Simulation summary

When sodium incorporated on the iron sublattice (next to 4 Fe and 4 Ge) in D03 Fe3Ge (on 1 of 24 sublattice sites) is calculated with r2SCAN+rVV10, the N(E) within ~0.4 eV of EF is 0.649 states/eV per atom, the electron spin polarization in an energy window around EF is -47.87 %, the total spin moment ms of the cell is 56.36 Bohr magnetons and the largest atomic spin magnetic moment is 2.765 Bohr magnetons.
When an isolated sheet of monoclinic ordered Hf0.6Ti0.4S0.4Se1.6 (C2/m, #12) (2-layer) is calculated with rVV10, the EA is 5.49 eV.
When cubic intermetallic Sc2Ir (Fd-3m, #227) is calculated with TPSS, the N(E) within ~0.4 eV of EF is 0.798 states/eV per atom.
When hexagonal intermetallic LuCuIn (P-62m, #189) is calculated with HSE06, the calculated bandgap is 0.00 eV.
We ran PBEsol on the (100) surface plane of tetragonal intermetallic Fe4CoPdNi2 (I4mm, #107) (9.0 Å thick) and found that its E_vac − EF is 4.74 eV.
We ran HSE06 on the (001) surface of Ca3CrN3 (Cmcm) (5.0 Å film) and found that its magnetic moment per atom is 0.14 μB per atom.
We ran HISS on the (100) surface plane of orthorhombic potassium cadmium fluoride KCd2F5 (Immm, #71) (8.7 Å thick) and found that its calculated bandgap is 6.19 eV.
When C substituting for Se in wurtzite ZnSe (P63mc) (1 in 18) is calculated with PBEsol (remark: doubtful), the total spin moment ms of the cell is 0.275 Bohr magnetons and the largest atomic spin magnetic moment is 0.075 Bohr magnetons.
When neutral niobium on the tin site (next to 1 Hf, 4 Nb and 4 Zr) in tetragonal ordered Hf0.5Zr0.5NbSn (I4mm, #107) (30-atom cell, μi = μi(pure element)) is calculated with N12 (remark: doubtful: it includes the strain energy of another functional's geometry), the energy of formation is 3.24 eV.
We ran PBEsol on a film with its surfaces parallel to the (010) planes of intermetallic Mg3Ga2Al (~7 Å slab cut parallel to {001} of the tetragonal parent structure, with Cd occupying the outermost Mg sites) (remark: doubtful) and found that its E_vac − EF is 4.24 eV.
We ran r2SCAN on monoclinic Ga6PSb5 (Pm, #6) and found that its N(E) within ~0.4 eV of EF is 0.035 states/eV per atom.
We ran PBEsol on sulfur incorporated on the nitrogen sublattice (site 5 of 6) in monoclinic scandium indium gallium nitride ScIn4GaN6 (Cm, #8) (on 1 of 18 sublattice sites) and found that its calculated largest eigenvalue gap in the neighborhood of the Fermi level is 0.596 eV and its calculated HOMO-LUMO energy gap ΔEHL is 0.000 eV.
When orthorhombic cesium platinum telluride Cs2Pt3Te4 (Fmmm, #69) is calculated with r2SCAN, the unit-cell edge length a is 7.035 Å, the cell length b is 12.19 Å and the cell length c is 14.57 Å.
Measurements on bulk Fe (Im-3m) find a band gap of 0 eV (a metal, no gap). When the (11-20) surface plane of hexagonal iron (P6/mmm, #191) (5.7 Å thick) is calculated with PBEsol+DMFT, the calculated bandgap is 0.00 eV.
When tetragonal zinc tin sulfide Zn2SnS4 (P-42m, #111) is calculated with r2SCAN, the me* is 0.23 m0.
When a neutral oxygen interstitial defect in hexagonal intermetallic Lu5Tl3 (P63/mcm, #193) (supercell size: 32 atoms, chemical potential limit: Tl-rich) is calculated with r2SCAN, the energy of formation is -5.86 eV.
We ran PET-MAD-S 1.6 (machine-learned potential) on L21 AlPd2Sc and found that its volume per atom is 15.9 Å³ per atom.
When the (110) surface plane of tetragonal intermetallic HfTiTaPd (P4mm, #99) (4.6 Å thick) is calculated with r2SCAN+SOC, the N(E) within ~0.2 eV of EF is 1.140 states/eV per atom.
We ran PET-OMat-S (machine-learned potential) on monoclinic Zr3Hf3B3N2 (Cm, #8) and found that its bulk modulus K is 165 GPa.
When monoclinic Cd3Zn3Hg6Se4Te8 (C2, #5) is calculated with r2SCAN, the Zn–neighbour distance averaged over the 4 closest atoms is 2.574 Å and the Cd–neighbour distance averaged over the 4 closest atoms is 2.765 Å.
We ran r2SCAN on lithium incorporated on the potassium sublattice in monoclinic ordered K0.5Na0.5NbO3 (Pm, #6) (on 1 of 4 sublattice sites) and found that its substitutional energy is 0.34 eV.
We ran r2SCAN+rVV10 on the (11-20) surface plane of trigonal magnesium tin cobalt fluoride MgSnCoF6 (P312, #149) (10.6 Å thick) and found that its largest atomic spin magnetic moment is 2.681 Bohr magnetons.
When monoclinic silver copper oxide AgCu2O4 (C2/c, #15) is calculated with LDA, the N(E) within ~0.4 eV of EF is 0.419 states/eV per atom.
When MoPtNi4 (F-43m) is calculated with HISS, the N(E) within ~0.4 eV of EF is 0.602 states/eV per atom.
When chromium incorporated on the molybdenum sublattice in monoclinic lanthanum molybdenum oxide La2MoO6 (P21/c, #14) (on 1 of 4 sublattice sites) is calculated with HSE06, the calculated HOMO-LUMO energy gap ΔEHL is 2.369 eV.
We ran HSE06 on LaY3Ru4Pb4Si4 (Cm) and found that its N(E) within ~0.4 eV of EF is 0.300 states/eV per atom and its mixing enthalpy with respect to P21/m LaRuPbSi and P21/m YRuPbSi is 6.682 meV/atom.
We ran PBEsol on a neutral Mo-on-S antisite (next to 1 Re and 2 Ta) in a sheet of TaMoReS6 (27-atom cell) (remark: doubtful) and found that its valence band maximum below the vacuum level is 4.81 eV.
We ran vdW-DF on lanthanum incorporated on the barium sublattice in tetragonal intermetallic Ba3Pt4Sn4 (I-42m, #121) (on 1 of 9 sublattice sites) (remark: doubtful: it includes the strain energy of another functional's geometry) and found that its substitutional energy is 0.10 eV.
We ran r2SCAN on the (110) surface plane of tetragonal intermetallic Rh5Pt (P4/mmm, #123) (5.7 Å thick) and found that its mean nearest-neighbor separation is 2.638 Å, its vertical distance between the film's topmost and bottommost nuclei is 3.768 Å and its minimum atomic pair distance r_min is 2.618 Å.
When the (110) surface plane of tetragonal intermetallic Mn3Au4 (I4/mmm, #139) (9.3 Å thick) is calculated with r2SCAN (remark: not the ground state), the N(E) within ~0.2 eV of EF is 0.441 states/eV per atom, the electron spin polarization in an energy window around EF is -27.48 % and the largest atomic spin magnetic moment is 4.424 Bohr magnetons.
When the (001) surface plane of monoclinic beryllium arsenide BeAs2 (P21/c, #14) (11.0 Å thick) is calculated with PBEsol+D3(BJ), the valence band maximum below the vacuum level is 4.99 eV.
When tetragonal intermetallic IrPt8 (I4/mmm, #139) is calculated with PET-MAD-S 1.6 (machine-learned potential) (remark: without LO-TO splitting), the top zone-centre optical mode is 159 cm^-1.